Computed values

| crystal | space group | case | method | remark | result |
|---|---|---|---|---|---|
| beta-Si3N4 | - | C incorporated on the N sublattice adjacent to a Si-on-N antisite defect | PBE0 | the host may rearrange around C_N–Si_N(+2) | transition level above valence band (+2/0) 1.24 eV |
| AgZn2AlS4 | I-42m | In on Zn's site | r²SCAN with HSE06 band edges | further charges may be stable | unpaired electrons (charge +1) 0.00; unpaired electrons (charge 0) 1 |
| ordered MgSe0.5S0.5 | P3m1 | Gd incorporated on the Mg sublattice, site 1a at 0 0 0 | r²SCAN with HSE06 band edges | further charges may be stable | unpaired electrons outside 4f shells (charge +1) 0.00; unpaired electrons outside 4f shells (charge 0) 1 |
| ScAsS3 | Pnma | As-on-Sc antisite defect, in the growth that favours it most | r²SCAN+rVV10 with HSE06 band edges | further charges may be stable; Its formation energy is below zero at every Fermi level, so either the crystal takes up this defect in bulk, or a competing phase that would limit it isn't listed | formation energy with Fermi level at valence band top (charge 0) -0.13 eV |
| SrAs | P-62m | S incorporated on the As sublattice, site 4h at 1/3 2/3 0.21 | r²SCAN+rVV10 with HSE06 band edges | further charges may be stable | unpaired electrons (charge 0) 1; unpaired electrons (charge -1) 0.00 |
| B3 BeSe | - | Al incorporated on the Be sublattice, in the growth that favours it most | r²SCAN with HSE06 band edges | further charges may be stable | formation energy with Fermi level at valence band top (charge +1) -1.41 eV; formation energy with Fermi level at valence band top (charge -1) 5.79 eV |
| La2Si2O7 (31-1) surface | C2/m | Si termination above LaO | r2SCAN | - | filled surface states above valence top 0.63 eV; tensile surface stress averaged over directions 2.0 N/m |
| Sr2GaAlSe5 | Cmc21 | Mg incorporated on the Al sublattice | r²SCAN+rVV10 with HSE06 band edges | further charges may be stable | zero phonon line (electron capture at charge 0) 1.88 eV; relaxation energy (electron capture at charge 0) 0.71 eV; mean phonon energy (electron capture at charge 0) 23 meV; lower bound on the Huang Rhys factor (electron capture at charge 0) 30.8; classical barrier to nonradiative capture (electron capture at charge 0) 0.49 eV; emission peak if radiative (electron capture at charge 0) 1.17 eV |